Calculated properties

hybrid DFT (HSE06) run on Ta4Ir5Sb5 (space group I-4, #82) finished: calculated smallest direct gap = 2.076 eV
HSE12 run on beta-As2Te3, +2.25% biaxial strain in the (0001) plane finished: calculated smallest direct gap = 0.364 eV [lab value: unstrained As2Te3 (C2/m): band gap 1.0 eV (298 K)]
EV93 run on Mg2ZnCdSeTe3 (space group Pm) finished: calculated smallest direct gap = 2.023 eV
r2SCAN+D3(BJ) run on CuAu-I ordered InGaAs2 (space group P-4m2) finished: calculated smallest direct gap = 0.287 eV [lab value: Ga0.5In0.5As (alloy, F-43m): band gap 0.81 eV]
DFT (r2SCAN) run on Mg2ZrTiO6 (space group R3), +2.4% biaxial strain in the (11-20) plane finished: calculated smallest direct gap = 3.924 eV
DFT (LDA) run on C3H3BrN2S3 (space group P2_1/m, #11), -0.5% biaxial strain in the (001) plane finished: calculated smallest direct gap = 1.554 eV
MN15-L run on C6H8B2O4 (space group P-1, #2) finished: calculated smallest direct gap = 3.900 eV
M06-SX run on AlInB8P6Sb4 (space group Pm, #6), -2% uniaxial strain along [010] finished: calculated smallest direct gap = 0.658 eV
GW (G0W0@r2SCAN) run on Ge2Sn3ZnO6 (space group P4mm) finished: calculated smallest direct gap = 1.818 eV
hybrid DFT (HSE06) run on Ga5Al3P8 (space group Amm2, #38), -1% uniaxial strain along [001] finished: calculated smallest direct gap = 2.195 eV, energy relative to the unstrained cell = 0.652 meV/atom, uniaxial stress, positive in tension = -0.995 GPa
r2SCANh run on CdHg3S4 (space group P-43m, #215), +3% biaxial strain in the (110) plane finished: calculated smallest direct gap = 0.530 eV
DD-RSH-CAM run on K2BaTa2O7 (space group I4/mmm), on the lattice of K2SrTa2O7 finished: calculated smallest direct gap = 5.443 eV
DFT (r2SCAN) run on Ga2Al3PAs4 (space group Imm2, #44), on the lattice of In2Al3PAs4 finished: calculated smallest direct gap = 1.279 eV
hybrid DFT (HSE06) run on GaAlSe2 (space group I4/mcm, #140) finished: calculated smallest direct gap = 0.686 eV
evGW0@r2SCAN run on AgHgSI (space group Pmma, #51), +0.8% biaxial strain in the (001) plane finished: calculated smallest direct gap = 2.587 eV
AK13 run on MgCs2SiTeSe3 (space group Cm) finished: calculated smallest direct gap = 3.499 eV
OFR2 run on Ca6HfS8 (space group Fm-3m, #225), +3% uniaxial strain along [111] finished: calculated smallest direct gap = 2.376 eV
HSE06+D3 run on Zr2PtS6 (space group P-31m, #162), +2% biaxial strain in the (0001) plane finished: calculated smallest direct gap = 2.243 eV, median energy of the optical transitions = 4.976 eV, energy relative to the unstrained cell = 6.534 meV/atom, mean in-plane stress, positive in tension = 2.381 GPa
hybrid DFT (HSE06) run on Bi2Si3O9 (space group P6_3/m, #176), +1.5% biaxial strain in the (10-10) plane, other dimensions held finished: calculated smallest direct gap = 5.117 eV
hybrid DFT (HSE06) run on K2NiF4-type Ca2SiO4 finished: calculated smallest direct gap = 6.915 eV
r2SCAN+D3(BJ) run on YLuCl2Br4 (space group C2) finished: calculated smallest direct gap = 4.409 eV
hybrid DFT (HSE06) run on BaCu2O2 (space group I4_1/amd, #141) finished: calculated smallest direct gap = 2.681 eV
B1WC run on Hg3ZnS2Se2 (space group Cmm2, #35) finished: calculated smallest direct gap = 0.560 eV, median energy of the optical transitions = 4.140 eV
hybrid DFT (HSE06) run on Bi3SbV4O16 (space group P2, #3), -1.6% biaxial strain in the (100) plane finished: calculated smallest direct gap = 2.985 eV